DFT results

cubic GePtSn in F-43m, bismuth substituting for germanium, site fraction 1/8; r²SCAN; DOS near E_F (about ±0.4 eV): 0.405 states/eV per atom
Nb4Co5NiAl2 in Amm2; optB88-vdW; DOS near E_F (about ±0.4 eV): 1.254 states/eV per atom
tetragonal Al5Ni4Ru in P4/m, neutral vacant aluminum site (8-fold site), calculated in a cell of 30 atoms; TM; DOS near E_F (about ±0.4 eV): 0.473 states/eV per atom
orthorhombic CuO3Sr2 in Immm, zirconium substituting for copper, site fraction 1/5; r²SCAN; DOS near E_F (about ±0.4 eV): 0.245 states/eV per atom
tetragonal AlSc2Y in P4mm, tin substituting for aluminum, site fraction 1/8; HSE06; DOS near E_F (about ±0.4 eV): 0.934 states/eV per atom
Pt7Cu4 in P-1; PBEsol; DOS near E_F (about ±0.4 eV): 0.887 states/eV per atom; VRH shear modulus G: 73.86 GPa; Young's modulus (Voigt–Reuss–Hill average): 201.2 GPa; Poisson's ratio from the Hill-averaged bulk and shear moduli: 0.362; longitudinal acoustic velocity (polycrystalline average): 4.394 km s⁻¹; polycrystalline shear wave velocity: 2.045 km s⁻¹
tetragonal CrMnV2 in P4/mmm, antimony substituting for chromium, site fraction 1/8; r²SCAN; DOS near E_F (about ±0.4 eV): 0.637 states/eV per atom
cubic BaMg4Sr in F-43m, neutral vacant magnesium site, calculated in a cell of 24 atoms; HSE12s+SOC; DOS near E_F (about ±0.4 eV): 0.743 states/eV per atom
orthorhombic Al4AuRu3 in Pmmm, silicon substituting for aluminum (next to 6 Al and 8 Ru), site fraction 1/16; PBEsol; DOS near E_F (about ±0.4 eV): 0.225 states/eV per atom
tetragonal Hf6NiPtRh8 in I4/mmm; r²SCAN; DOS near E_F (about ±0.4 eV): 0.480 states/eV per atom; energy of mixing ΔE_mix (reference states: Hf3Rh4Ni and Hf3Rh4Pt, both in space group P4/mmm): -13.27 meV per atom
rhombohedral Hf4N3 in R3m, titanium substituting for hafnium (site 2 of 4), site fraction 1/16; revTPSS; DOS near E_F (about ±0.4 eV): 0.421 states/eV per atom; spin polarisation in the vicinity of the Fermi level: -1.51 %; total magnetic moment per cell: 0.748 μB; largest local spin magnetic moment μ_spin: 0.066 μB
tetragonal Ag3Zr2 in I4/mmm, niobium substituting for zirconium, site fraction 1/10; HSE12s; DOS near E_F (about ±0.4 eV): 0.407 states/eV per atom
monoclinic Mo3TaW8 in C2/m, neutral antisite tungsten on the molybdenum sublattice (next to 1 Mo and 7 W), calculated in a cell of 36 atoms; PBEsol; DOS near E_F (about ±0.4 eV): 0.483 states/eV per atom
tetragonal AgCRuY2 in P4/mmm, tantalum substituting for yttrium, site fraction 1/12; optB88-vdW; DOS near E_F (about ±0.4 eV): 0.455 states/eV per atom
hexagonal Al3Hf3Rh2 in P-62m; r²SCAN; DOS near E_F (about ±0.4 eV): 0.452 states/eV per atom
rhombohedral Ba2PPd6Si in R-3m, neutral carbon interstitial, calculated in a cell of 30 atoms; BLYP; DOS near E_F (about ±0.4 eV): 0.327 states/eV per atom
Zr6InAl in Pm-3, Hf substituting for Zr, 1 in 24; r²SCAN; DOS near E_F (about ±0.4 eV): 1.064 states/eV per atom
rhombohedral Mg4NiRh3 in R-3m, tin substituting for magnesium (next to 3 Ni and 5 Rh), site fraction 1/16; r²SCAN+rVV10; DOS near E_F (about ±0.4 eV): 0.432 states/eV per atom
tetragonal Pt5Ti3 in P4/mmm, neutral vacant platinum site (next to 2 Pt and 8 Ti), calculated in a cell of 32 atoms; LDA; DOS near E_F (about ±0.4 eV): 0.585 states/eV per atom
Ti4Ru3 in R-3; HSE06 (remark: doubtful: the average over energy may be far from the value at the Fermi level itself, and can even change the other way); DOS near E_F (about ±0.4 eV): 0.543 states/eV per atom
FeCoAs in P-62m; PBEsol; DOS near E_F (about ±0.4 eV): 0.818 states/eV per atom; spin polarisation in the vicinity of the Fermi level: -59.81 %; largest local spin magnetic moment μ_spin: 1.986 μB
hexagonal AlCrN2Ti4 in P-6m2, neutral antisite chromium on the aluminum sublattice, calculated in a cell of 32 atoms; r²SCAN; DOS near E_F (about ±0.4 eV): 0.578 states/eV per atom; spin polarisation in the vicinity of the Fermi level: 14.22 %; largest local spin magnetic moment μ_spin: 3.426 μB
tetragonal In8Mg in I4/mmm, tin substituting for magnesium, site fraction 1/4; HISS; DOS near E_F (about ±0.4 eV): 0.399 states/eV per atom
monoclinic Ni3Pd5Se8 in C2/m; PBEsol; DOS near E_F (about ±0.4 eV): 0.614 states/eV per atom; energy of mixing ΔE_mix (reference states: PdSe and NiSe, both in space group P63/mmc): 22.95 meV per atom
Pt2GeSi2 in P-1, neutral Pt vacancy (9-fold site), 30-atom cell; optB88-vdW; DOS near E_F (about ±0.4 eV): 0.347 states/eV per atom
PuPd5Al2 in C2/m; PBEsol; DOS near E_F (about ±0.4 eV): 1.134 states/eV per atom; largest local spin magnetic moment μ_spin: 4.662 μB
tetragonal Sn9SrY2 in P4/mmm, neutral vacant tin site (site 4 of 4), calculated in a cell of 24 atoms; optB88-vdW; DOS near E_F (about ±0.4 eV): 0.489 states/eV per atom
Ta3Co in Pm-3n, Au substituting for Co, 1 in 8; r²SCAN; DOS near E_F (about ±0.4 eV): 0.780 states/eV per atom
hexagonal Al5Co2 in P63/mmc, neutral vacant cobalt site (6-fold site), calculated in a cell of 28 atoms; r²SCAN; DOS near E_F (about ±0.4 eV): 0.260 states/eV per atom
trigonal In4Mg7Sn in P-3m1, neutral vacant magnesium site (site 4 of 4), calculated in a cell of 48 atoms; HSEsol; DOS near E_F (about ±0.4 eV): 0.321 states/eV per atom
normal spinel Al2NiO4; AM05; DOS near E_F (about ±0.4 eV): 0.446 states/eV per atom; spin polarisation in the vicinity of the Fermi level: -99.91 %; largest local spin magnetic moment μ_spin: 1.496 μB
MgRhZn in I4mm; HSE06; DOS near E_F (about ±0.4 eV): 0.220 states/eV per atom